Relaxed structures from a DFT study of the reaction O-H* + Sn(NEtMe)4 → O-Sn(NEtMe)3* + HNEtMe (first ligand exchange) on hydroxylated rutile SnO2(110), with 4.7 terminal OH and 4.7 bridging OH per nm²

They can include metastable forms and reference structures, such as a clean host or a free molecule. Learned potentials proposed many of the starting structures, and made any amorphous part.

A slab (C9H47N3O108Sn49), relaxed in r2SCAN+rVV10 with the first 90 atoms held:
216
Lattice="11.7086 0 0 4.0184 10.9974 0 0 0 35" pbc="T T F"
H 0.828 0.143 6.003
H 3.453 1.976 6.006
H 6.062 3.806 6
H 8.692 5.643 6.003
H 11.317 7.475 6.007
H 13.927 9.304 6.001
O 2.922 1.295 6.444
O 5.537 3.125 6.444
O 8.164 4.962 6.444
O 10.786 6.794 6.445
O 13.402 8.622 6.445
O 4.319 10.459 6.444
H 6.565 1.755 6.693
H 9.187 3.588 6.692
H 11.807 5.422 6.694
H 2.718 7.256 6.695
H 5.341 9.089 6.694
H 7.963 10.921 6.693
O 7.095 1.01 7.107
O 9.716 2.843 7.107
O 12.337 4.676 7.109
O 3.249 6.51 7.108
O 5.871 8.343 7.108
O 8.492 10.176 7.108
O 9.669 0.12 8.24
O 12.29 1.953 8.241
O 3.202 3.786 8.242
O 5.824 5.618 8.24
O 8.445 7.452 8.241
O 11.066 9.284 8.242
Sn 2.659 1.777 8.392
Sn 5.279 3.61 8.392
Sn 7.901 5.443 8.391
Sn 10.522 7.275 8.392
Sn 13.143 9.109 8.392
Sn 4.056 10.942 8.392
Sn 8.5 1.793 8.464
Sn 11.122 3.626 8.466
Sn 2.034 5.459 8.466
Sn 4.655 7.292 8.465
Sn 7.277 9.125 8.466
Sn 9.898 10.958 8.466
O 4.719 1.633 8.638
O 7.339 3.466 8.635
O 9.961 5.299 8.638
O 12.582 7.132 8.638
O 3.494 8.965 8.635
O 6.116 10.798 8.637
O 7.262 0.776 9.745
O 9.883 2.609 9.745
O 12.504 4.442 9.746
O 3.417 6.274 9.746
O 6.038 8.107 9.745
O 8.659 9.94 9.746
O 11.658 0.071 10.449
O 2.571 1.904 10.45
O 5.192 3.738 10.449
O 7.813 5.57 10.449
O 10.434 7.403 10.45
O 13.056 9.236 10.45
Sn 1.314 0.911 11.747
O 5.114 1.058 11.712
Sn 3.936 2.744 11.747
O 7.735 2.891 11.712
Sn 6.556 4.577 11.747
O 10.356 4.724 11.713
Sn 9.178 6.41 11.747
O 12.977 6.557 11.713
Sn 11.799 8.243 11.747
O 3.89 8.39 11.713
Sn 14.42 10.076 11.748
O 6.511 10.223 11.714
Sn 7.173 0.904 11.802
Sn 9.794 2.737 11.802
Sn 12.415 4.57 11.802
Sn 3.328 6.403 11.802
Sn 5.949 8.236 11.802
Sn 8.57 10.069 11.802
O 9.226 0.759 11.857
O 11.847 2.592 11.857
O 2.76 4.425 11.858
O 5.381 6.258 11.858
O 8.002 8.091 11.858
O 10.623 9.924 11.857
O 2.657 1.782 13.054
O 5.278 3.615 13.054
O 7.899 5.448 13.054
O 10.52 7.28 13.054
O 13.141 9.114 13.054
O 4.054 10.947 13.054
O 9.742 2.804 13.847
O 12.363 4.641 13.845
O 3.28 6.475 13.843
O 5.909 8.308 13.849
O 7.123 0.967 13.852
O 8.523 10.136 13.855
O 12.269 1.999 15.046
O 3.172 3.826 15.045
O 11.038 9.327 15.049
Sn 11.699 0.022 15.101
O 9.643 0.167 15.058
Sn 2.611 1.847 15.109
Sn 5.226 3.683 15.099
Sn 11.088 3.676 15.15
Sn 7.85 5.516 15.092
Sn 13.708 5.509 15.145
O 5.795 5.664 15.054
Sn 10.473 7.349 15.097
Sn 4.624 7.351 15.148
O 8.42 7.496 15.051
Sn 13.092 9.184 15.092
Sn 5.842 0.008 15.167
O 4.666 1.696 15.195
Sn 8.459 1.845 15.159
O 7.284 3.531 15.177
O 9.911 5.363 15.185
O 12.531 7.195 15.186
O 3.442 9.034 15.181
Sn 7.25 9.18 15.171
O 6.067 10.863 15.192
O 9.836 2.683 16.445
O 3.364 6.347 16.434
O 7.194 0.859 16.464
O 12.455 4.514 16.45
O 5.972 8.205 16.455
O 8.601 10.034 16.484
O 7.773 5.629 17.139
O 13.007 9.304 17.142
O 11.638 0.146 17.159
O 2.536 1.955 17.179
O 5.133 3.784 17.154
O 10.389 7.475 17.154
O 7.686 2.96 18.205
O 3.829 8.448 18.225
O 10.316 4.792 18.273
O 12.926 6.614 18.275
O 5.057 1.099 18.4
Sn 6.523 4.628 18.405
Sn 9.144 6.454 18.423
Sn 11.773 8.29 18.42
Sn 14.39 10.128 18.404
O 6.48 10.29 18.363
Sn 1.292 0.963 18.476
Sn 7.127 0.987 18.528
Sn 3.9 2.79 18.464
Sn 9.737 2.814 18.497
Sn 12.375 4.63 18.507
Sn 3.281 6.478 18.479
Sn 5.896 8.309 18.517
O 9.203 0.798 18.648
O 5.352 6.296 18.633
O 7.954 8.096 18.578
Sn 8.532 10.109 18.571
O 11.804 2.63 18.663
O 2.743 4.485 18.652
O 10.631 9.974 18.658
O 2.623 1.858 19.803
O 5.331 3.596 19.785
O 7.928 5.403 19.78
O 10.552 7.249 19.795
O 13.189 9.064 19.779
O 4.066 10.882 19.788
H 5.913 2.856 20.162
H 8.466 4.648 20.176
H 11.08 6.502 20.198
H 13.726 8.315 20.175
H 4.582 10.106 20.183
O 6.994 1.662 20.44
O 9.435 3.268 20.45
O 3.03 6.951 20.448
O 12.119 5.097 20.47
O 5.452 8.7 20.457
O 8.407 9.999 20.53
H 4.792 8.044 20.741
H 2.891 1.64 20.811
H 8.757 2.644 20.766
H 11.551 4.43 20.881
H 2.481 6.274 20.869
H 6.74 1.057 21.194
H 10.96 9.631 21.246
H 0.627 0.935 21.778
H 12.32 10.529 21.892
H 5.162 2.599 22.112
H 3.689 3.571 22.145
H 8.924 7.5 22.06
C 11.37 10.051 22.168
N 3.358 1.492 22.288
H 6.585 8.265 22.294
Sn 8.455 10.686 22.307
H 7.871 6.175 22.54
N 6.434 0.117 22.609
C 4.176 2.684 22.565
H 5.454 10.558 22.557
C 1.071 0.58 22.707
H 12.288 8.182 22.694
C 8.298 7.123 22.875
C 2.172 1.506 23.173
H 1.799 2.537 23.184
C 7.187 8.117 23.193
C 11.64 8.929 23.159
H 0.281 0.534 23.458
H 10.715 8.429 23.451
H 4.303 2.845 23.643
H 7.9 1.187 23.651
H 8.932 6.917 23.741
N 7.614 9.433 23.667
C 6.886 0.801 23.813
H 6.242 1.653 24.034
H 6.525 7.7 23.966
H 12.142 9.286 24.061
H 2.467 1.267 24.205
H 6.914 0.16 24.703
C 8.22 9.434 24.987
H 9.167 8.879 25.069
H 8.415 10.46 25.315
H 7.518 8.992 25.704

A slab (C9H47N3O108Sn49), relaxed in r2SCAN+rVV10 with the first 90 atoms held:
216
Lattice="11.7086 0 0 4.0184 10.9974 0 0 0 35" pbc="T T F"
H 0.828 0.143 6.003
H 3.453 1.976 6.006
H 6.062 3.806 6
H 8.692 5.643 6.003
H 11.317 7.475 6.007
H 13.927 9.304 6.001
O 2.922 1.295 6.444
O 5.537 3.125 6.444
O 8.164 4.962 6.444
O 10.786 6.794 6.445
O 13.402 8.622 6.445
O 4.319 10.459 6.444
H 6.565 1.755 6.693
H 9.187 3.588 6.692
H 11.807 5.422 6.694
H 2.718 7.256 6.695
H 5.341 9.089 6.694
H 7.963 10.921 6.693
O 7.095 1.01 7.107
O 9.716 2.843 7.107
O 12.337 4.676 7.109
O 3.249 6.51 7.108
O 5.871 8.343 7.108
O 8.492 10.176 7.108
O 9.669 0.12 8.24
O 12.29 1.953 8.241
O 3.202 3.786 8.242
O 5.824 5.618 8.24
O 8.445 7.452 8.241
O 11.066 9.284 8.242
Sn 2.659 1.777 8.392
Sn 5.279 3.61 8.392
Sn 7.901 5.443 8.391
Sn 10.522 7.275 8.392
Sn 13.143 9.109 8.392
Sn 4.056 10.942 8.392
Sn 8.5 1.793 8.464
Sn 11.122 3.626 8.466
Sn 2.034 5.459 8.466
Sn 4.655 7.292 8.465
Sn 7.277 9.125 8.466
Sn 9.898 10.958 8.466
O 4.719 1.633 8.638
O 7.339 3.466 8.635
O 9.961 5.299 8.638
O 12.582 7.132 8.638
O 3.494 8.965 8.635
O 6.116 10.798 8.637
O 7.262 0.776 9.745
O 9.883 2.609 9.745
O 12.504 4.442 9.746
O 3.417 6.274 9.746
O 6.038 8.107 9.745
O 8.659 9.94 9.746
O 11.658 0.071 10.449
O 2.571 1.904 10.45
O 5.192 3.738 10.449
O 7.813 5.57 10.449
O 10.434 7.403 10.45
O 13.056 9.236 10.45
Sn 1.314 0.911 11.747
O 5.114 1.058 11.712
Sn 3.936 2.744 11.747
O 7.735 2.891 11.712
Sn 6.556 4.577 11.747
O 10.356 4.724 11.713
Sn 9.178 6.41 11.747
O 12.977 6.557 11.713
Sn 11.799 8.243 11.747
O 3.89 8.39 11.713
Sn 14.42 10.076 11.748
O 6.511 10.223 11.714
Sn 7.173 0.904 11.802
Sn 9.794 2.737 11.802
Sn 12.415 4.57 11.802
Sn 3.328 6.403 11.802
Sn 5.949 8.236 11.802
Sn 8.57 10.069 11.802
O 9.226 0.759 11.857
O 11.847 2.592 11.857
O 2.76 4.425 11.858
O 5.381 6.258 11.858
O 8.002 8.091 11.858
O 10.623 9.924 11.857
O 2.657 1.782 13.054
O 5.278 3.615 13.054
O 7.899 5.448 13.054
O 10.52 7.28 13.054
O 13.141 9.114 13.054
O 4.054 10.947 13.054
O 7.114 0.98 13.848
O 9.737 2.817 13.845
O 12.362 4.651 13.846
O 3.277 6.47 13.848
O 5.902 8.304 13.847
O 8.526 10.139 13.849
O 9.638 0.168 15.025
O 12.26 2.002 15.023
O 5.796 5.664 15.042
O 8.417 7.496 15.04
Sn 11.694 0.021 15.098
Sn 2.599 1.85 15.108
Sn 8.465 1.846 15.15
Sn 5.225 3.685 15.098
Sn 11.086 3.678 15.147
O 3.171 3.829 15.053
Sn 7.848 5.519 15.098
Sn 4.62 7.344 15.149
Sn 10.47 7.354 15.098
Sn 7.244 9.179 15.149
Sn 13.097 9.189 15.106
O 11.042 9.331 15.055
Sn 5.842 0.013 15.162
O 4.661 1.699 15.198
O 7.285 3.534 15.198
O 9.907 5.367 15.198
Sn 13.707 5.514 15.157
O 12.529 7.201 15.199
O 3.446 9.026 15.178
O 6.066 10.86 15.179
O 7.214 0.853 16.448
O 9.83 2.687 16.45
O 12.449 4.514 16.445
O 5.994 8.175 16.449
O 3.372 6.349 16.456
O 8.607 9.999 16.46
O 11.607 0.146 17.129
O 2.489 1.957 17.169
O 5.129 3.83 17.154
O 7.749 5.665 17.16
O 10.366 7.492 17.156
O 13.039 9.322 17.165
O 5.06 1.127 18.219
O 12.915 6.617 18.233
O 7.682 2.965 18.266
O 10.298 4.79 18.274
O 3.857 8.439 18.285
O 6.476 10.269 18.283
Sn 3.887 2.787 18.416
Sn 6.518 4.627 18.431
Sn 9.144 6.462 18.432
Sn 11.778 8.304 18.413
Sn 1.246 0.937 18.482
Sn 7.116 0.984 18.501
Sn 9.745 2.806 18.507
Sn 12.362 4.644 18.495
Sn 3.27 6.477 18.514
Sn 5.895 8.312 18.494
Sn 8.524 10.149 18.522
Sn 14.415 10.151 18.478
O 10.599 9.966 18.646
O 9.176 0.814 18.669
O 11.815 2.654 18.672
O 2.73 4.467 18.654
O 5.365 6.316 18.711
O 7.957 8.127 18.746
O 2.703 1.742 19.798
O 5.3 3.572 19.784
O 7.934 5.397 19.798
O 10.565 7.241 19.784
O 13.162 9.064 19.795
O 4.093 10.881 19.756
H 3.257 1.003 20.197
H 5.836 2.817 20.182
H 8.467 4.639 20.193
H 11.099 6.489 20.182
H 13.684 8.299 20.193
H 4.907 9.69 20.307
O 6.801 1.441 20.453
O 9.467 3.284 20.467
O 12.11 5.129 20.456
O 2.906 6.909 20.454
O 5.5 8.867 20.512
O 8.372 10.731 20.453
H 6.15 0.797 20.785
H 2.307 6.235 20.812
H 8.917 2.605 20.883
H 11.58 4.442 20.886
H 8.1 10.039 21.114
H 5.429 6.075 21.192
H 7.782 7.218 21.373
H 11.616 1.36 21.814
H 9.368 7.822 21.826
H 14.442 10.334 21.913
H 1.64 1.178 22.056
C 5.381 5.801 22.245
C 8.344 7.686 22.183
H 4.579 5.059 22.337
H 6.329 5.312 22.515
H 14.636 8.668 22.482
Sn 5.719 8.796 22.54
N 7.778 8.996 22.528
C 0.698 1.4 22.564
C 14.698 9.717 22.781
H 12.472 2.423 22.946
N 5.054 6.965 23.048
H 8.359 6.994 23.037
H 3.744 0.595 23.241
H 9.564 9.792 23.179
N 4.319 10.016 23.325
C 8.561 9.617 23.592
H 13.948 9.89 23.562
C 0.455 0.419 23.702
C 7.972 10.921 24.077
H 11.241 0.692 24.231
H 1.256 0.508 24.438
H 8.694 8.926 24.44
H 4.153 5.865 24.55
C 4.858 6.704 24.464
H 7.046 10.745 24.628
H 4.642 0.429 24.754
H 6.648 5.52 24.833
H 4.363 7.574 24.91
H 6.816 7.232 25.234
C 6.126 6.382 25.252
H 5.895 6.16 26.296
